HISS gives Zr2PtCo3Si2Ge2 in Pmm2, no. 25 ((1,1) superlattice) a computed electronic band gap of 0.00 eV.

PBEsol predicts that LaYPt4Ga4 in P4mm, no. 99 ((1,1) superlattice) has a computed electronic band gap of 0.00 eV.